crystal	theory	result
SnS, doped with 10^19.2 cm⁻³ Na, grown at 500 °C with anion share 0.9	HSE (33% exact exchange) defect energies in mass action	log10 of the hole concentration in cm⁻³ 19.29; log10 of the compensating charge density in e/cm³ 14.49; log10 dopant solubility [cm^-3] 19.80; supersaturation (μ − μ_sat) -0.184 eV
AlAs, doped with 10^18.1 cm⁻³ Be, grown at 600 °C with anion share 0.42	VASP (PBEsol with hybrid band edges)	log10 of the hole concentration in cm⁻³ 17.22; acceptor ionisation energy 0.0690 eV; log10 of the compensating charge density in e/cm³ 17.61; supersaturation (μ − μ_sat) 0.0544 eV
AlSb, doped with 10^18.7 cm⁻³ Si, grown at 525 °C with anion share 0.4	our DFT code (r2SCAN)	log10 of the hole concentration in cm⁻³ 18.69; supersaturation (μ − μ_sat) 0.112 eV
CdTe with 25% ZnTe, doped with 10^20.6 cm⁻³ Li, grown at 1000 °C with anion share 1	HSE (33% exact exchange) defect energies in mass action	log10 of the hole concentration in cm⁻³ 19.39; log10 dopant solubility [cm^-3] 21.03; supersaturation (μ − μ_sat) -0.0690 eV
Si:Ga (N_Ga = 10^19.78 cm⁻³, T_growth = 1200 °C)	VASP (PBEsol with hybrid band edges)	log10 of the hole concentration in cm⁻³ 19.78; log10 dopant solubility [cm^-3] 20.04; supersaturation (μ − μ_sat) -0.148 eV
GaSe grown at 750 °C (anion share 1) with Cd at a doping level of 10^17 cm⁻³	VASP (PBEsol)	log10 of the hole concentration in cm⁻³ 16.91; log10 of the compensating charge density in e/cm³ 15.99; log10 dopant solubility [cm^-3] 17.95; supersaturation (μ − μ_sat) -0.204 eV
GaAs with 10% GaP, doped with 10^18.35 cm⁻³ Be, grown at 1000 °C with anion share 0.25	VASP (PBEsol with hybrid band edges)	log10 of the hole concentration in cm⁻³ 18.34; supersaturation (μ − μ_sat) -0.823 eV
10^19.5 cm⁻³ Al-doped 4H-SiC from growth at 1600 °C and anion share 0.7	VASP (PBEsol)	log10 of the hole concentration in cm⁻³ 18.75; acceptor ionisation energy 0.160 eV; log10 of the compensating charge density in e/cm³ 14.44; log10 dopant solubility [cm^-3] 20.09; supersaturation (μ − μ_sat) -0.421 eV